DFT results

According to optB88-vdW, the (110) surface of thortveitite-type In2Ge2O7 (C2/m) (5.3 Å film) (remark: doubtful: it includes the strain energy of another functional's geometry) has a surface energy of 1.1 J/m2.